Simulation summary

RPBE ΔSCF on r2SCAN+rVV10 geometries gives an Al atom (bonded to 3 C, and to O of the surface) of intact adsorbed AlMe3 on TiN(111) covered by 2/3 ML O + 1/3 ML OH, both on the N sites that continue the bulk lattice (coverage 1.08 × 10¹⁴ cm⁻²) (remark: its lab check passed, but had no case like this; an idealized termination; its calibration, in a metal, may not carry over) a core-level Al 2p3/2 binding energy (from the Fermi level, calibrated to one measured line) of 72.69 eV.
r2SCAN+rVV10 predicts that a free-standing (011) film of 8 cation layers cut from monoclinic (P21/c) ZrO2 (with 4 H2O taken up on each face per 38 Å² cell) (remark: not checked against measurements; some molecules are loosely bound and turn easily; sensitive to the arrangement of H; the k-mesh can miss a band edge) has an electron affinity (from the bulk band edge, mean of both faces) of 1.19 eV.